First-principles data

Crystal & Symmetry & Case & Theory & Remark & Result \\
\hline
intermetallic TaW3Mo2 & Cm & Zr_Ta, x_Zr = 25% & r²SCAN & doubtful: the average over energy may be far from the value at the Fermi level itself, and can even change the other way & electronic density of states near the Fermi level (within about 0.4 eV) 0.417 states/eV per atom \\
InCu3O2 (indium copper oxide) & R-3m & Pb_Cu, x_Pb = 8.33% & GGA-PBE & - & electronic density of states near the Fermi level (within about 0.4 eV) 0.186 states/eV per atom \\
IrPtSi2 (iridium platinum silicide) & Pmn21 & (100) slab, t_film = 3.5 Å & GGA-PBEsol & - & electronic density of states near the Fermi level (within about 0.4 eV) 0.611 states/eV per atom \\
Rh3Te4 (rhodium telluride) & C2/m & - & GGA-PBE & - & electronic density of states near the Fermi level (within about 0.4 eV) 0.561 states/eV per atom \\
NbW3C4 & Pm-3m & - & GGA-PBEsol & - & electronic density of states near the Fermi level (within about 0.4 eV) 0.458 states/eV per atom; Voigt–Reuss–Hill shear modulus 182.9 GPa; Young's modulus (Voigt–Reuss–Hill average) 471.9 GPa; highest Gamma-point phonon wavenumber of the calculated cell 621.4 1/cm \\
MoAl5 & R-3c & neutral Al vacancy (next to 10 Al and 2 Mo), 48-atom cell & GGA-PBE & - & electronic density of states near the Fermi level (within about 0.4 eV) 0.217 states/eV per atom \\
Ge7Sn2Si & Imm2 & - & GGA-PBE & - & electronic density of states near the Fermi level (within about 0.4 eV) 0.064 states/eV per atom; E_mix (ref. Ge7Si3 and Ge7Sn3, both Cm) 20.21 meV per atom \\
SrNi2As2 (strontium nickel arsenide) & I4/mmm & biaxially strained by +3% in the ordered crystal's own (001) plane & r²SCAN & - & electronic density of states near the Fermi level (within about 0.4 eV) 0.568 states/eV per atom \\
TaNbC2 (tantalum niobium carbide) & P4/mmm & N_C (next to 4 Nb and 2 Ta), substituted fraction x = 1/16 & TPSS & - & electronic density of states near the Fermi level (within about 0.4 eV) 0.322 states/eV per atom \\
Hf4Ti3N7 (hafnium titanium nitride) & R-3m & O_N (site 1 of 4), x_O = 3.57% & GGA-PBEsol & - & electronic density of states near the Fermi level (within about 0.4 eV) 0.343 states/eV per atom \\
intermetallic Sc2ZnAl & Fm-3m & neutral Zn_Al, 32-atom supercell & GGA-PBEsol & - & electronic density of states near the Fermi level (within about 0.4 eV) 0.661 states/eV per atom \\
RhCuAl2 & Pmm2 & - & r²SCAN & - & electronic density of states near the Fermi level (within about 0.4 eV) 0.295 states/eV per atom \\
beta-AuSe & C2/m & - & vdW-DF-C09 & - & electronic density of states near the Fermi level (within about 0.4 eV) 0.197 states/eV per atom \\
ZrTaB2 (zirconium tantalum boride) & R-3m & neutral Ta_i, 28-atom supercell & GGA-PBE & - & electronic density of states near the Fermi level (within about 0.4 eV) 0.310 states/eV per atom \\
intermetallic HfZr & P-6m2 & neutral Vac_Hf, 36-atom supercell & GGA-PBEsol & - & electronic density of states near the Fermi level (within about 0.4 eV) 1.062 states/eV per atom \\
Pb3C2Ge & P3m1 & B substituting for C (site 2 of 2), 5.56% B & GGA-PBE & - & electronic density of states near the Fermi level (within about 0.4 eV) 0.247 states/eV per atom \\
AgO (silver oxide) & P42/mmc & - & GGA-PBEsol & - & electronic density of states near the Fermi level (within about 0.4 eV) 0.482 states/eV per atom \\
intermetallic Mn3Cu2AuSn2 & Pm & - & AM05 & - & electronic density of states near the Fermi level (within about 0.4 eV) 0.748 states/eV per atom; spin polarisation in the vicinity of the Fermi level -27.91 %; largest on-site spin moment 3.132 μ_B \\
VMoN2 (vanadium molybdenum nitride) & P63/mmc & W_V, substituted fraction x = 1/8 & r2SCAN+rVV10 & - & electronic density of states near the Fermi level (within about 0.4 eV) 0.288 states/eV per atom \\
intermetallic LiLaAg2 & P4/mmm & - & revPBE & - & electronic density of states near the Fermi level (within about 0.4 eV) 0.609 states/eV per atom \\
SnSi3Ge4 & P3m1 & - & LDA & - & electronic density of states near the Fermi level (within about 0.4 eV) 0.081 states/eV per atom \\
intermetallic GaAl5 & C2/m & - & LDA & - & electronic density of states near the Fermi level (within about 0.4 eV) 0.406 states/eV per atom \\
VOCl & - & Se_Cl in a sheet, x_Se = 25% & r²SCAN & - & electronic density of states near the Fermi level (within about 0.4 eV) 0.361 states/eV per atom; spin polarisation in the vicinity of the Fermi level 99.99 %; total magnetization of the cell 7 μ_B; largest on-site spin moment 1.792 μ_B \\
PtSnSSe3 & P3m1 & P_Se (site 1 of 3), substituted fraction x = 1/12 & PBE+D3(BJ) & - & electronic density of states near the Fermi level (within about 0.4 eV) 0.232 states/eV per atom \\